Compound	Space group	Case	Functional	Computed minimum direct band gap [eV]
rhombohedral Al2In3P3As2	#160	(0001) in-plane biaxial strain of -3.6%	PBEsol0	1.922